Calculated properties

* tetragonal RbAuC₂ in P4/mmm, (110) slab, thickness t = 9.5 Å: HSE12+SOC (remark: doubtful: it includes the strain energy of another functional's geometry) surface energy σ 0.1 J m-2
* tetragonal FrTl₂Cl₃ in I4/mmm, (100) slab, thickness t = 9.4 Å: PET-MAD-S 1.6 (machine-learned potential) surface energy σ 0.1 J m-2
* tetragonal MgTaPt₂ in P4/mmm, (110) slab, thickness t = 10.1 Å: rev-vdW-DF2 (remark: doubtful: it includes the strain energy of another functional's geometry) surface energy σ 2.1 J m-2
* tetragonal RbMgBi in P4/nmm, (100) slab, thickness t = 4.9 Å: LDA (remark: doubtful: it includes the strain energy of another functional's geometry) surface energy σ 0.4 J m-2
* monoclinic Ir₃Cu₄Al₃ in P2/m, (100) slab, thickness t = 11.3 Å: PET-OMat-S (machine-learned potential) surface energy σ 1.7 J m-2
* monoclinic Sc₆N₅ in C2/m, (110) slab, thickness t = 4.5 Å: HSE (remark: doubtful: it includes the strain energy of another functional's geometry) surface energy σ 2.2 J m-2
* hexagonal Zr₂TiAl₃ in P6₃/mmc, (101̄0) slab, thickness t = 14.0 Å: rev-vdW-DF2 (remark: doubtful: it includes the strain energy of another functional's geometry) surface energy σ 1.8 J m-2
* monoclinic Ti₃Rh₂Pt₂ in C2/m, (001) slab, thickness t = 6.3 Å: BLYP (remark: doubtful: it includes the strain energy of another functional's geometry) surface energy σ 1.2 J m-2
* BaScAuTe3 in P21/m, (001) surface, 9.6 Å film: HSE surface energy σ 0.3 J m-2
* Ti3RuZn2 in P4/mmm, (101) surface, 8.8 Å film: r²SCAN surface energy σ 2.3 J m-2
* orthorhombic InAl₂As₃ in Pmn2₁, (100) slab, thickness t = 4.1 Å: MS0 (remark: doubtful: it includes the strain energy of another functional's geometry) surface energy σ 0.6 J m-2
* monoclinic TaNi₄Ga in C2/m, (100) slab, thickness t = 8.5 Å: r²SCAN+rVV10 surface energy σ 2.3 J m-2
* LaAuIn in Pnma, (010) surface, 9.6 Å film: HSE (remark: doubtful: it includes the strain energy of another functional's geometry) surface energy σ 0.9 J m-2
* Ba2MgSn6 in P-3m1, (10-10) surface, 6.0 Å film: r²SCAN surface energy σ 0.4 J m-2
* orthorhombic Rb₃Li₂I₅ in Immm, (010) slab, thickness t = 12.2 Å: r²SCAN surface energy σ 0.1 J m-2
* hexagonal La₂Pd₂SiAs in P6̄m2, (112̄0) slab, thickness t = 6.4 Å: r²SCAN surface energy σ 1.3 J m-2
* double perovskite MgLa₂ZrO₆, (010) slab, thickness t = 11.5 Å: GGA-PBEsol surface energy σ 1.2 J m-2
* Y2PtAg in P4/mmm, (110) surface, 5.0 Å film: GGA-PBEsol surface energy σ 1.1 J m-2
* hexagonal Au₃Ag in P6̄m2, (112̄0) slab, thickness t = 7.1 Å: PET-OMat-S (machine-learned potential) surface energy σ 0.9 J m-2
* orthorhombic ZrNb₂C₃ in Immm, (010) slab, thickness t = 9.0 Å: optB88-vdW (remark: doubtful: it includes the strain energy of another functional's geometry) surface energy σ 1.7 J m-2
* rhombohedral AcTlSe₂ in R3̄m, (112̄0) slab, thickness t = 6.8 Å: r²SCAN+SOC (remark: doubtful: it includes the strain energy of another functional's geometry) surface energy σ 0.7 J m-2
* Mg2Rh in P-62m, (10-10) surface, 12.9 Å film: rev-vdW-DF2 (remark: doubtful: it includes the strain energy of another functional's geometry) surface energy σ 1.3 J m-2
* tetragonal La₂ScTe₂S₂ in I4/mmm, (100) slab, thickness t = 4.8 Å: r²SCAN+D3(BJ)-ATM surface energy σ 0.6 J m-2
* tetragonal TaW₅Mo₄ in P4/mmm, (110) slab, thickness t = 8.9 Å: r²SCAN+rVV10+SOC (remark: doubtful: it includes the strain energy of another functional's geometry) surface energy σ 3.6 J m-2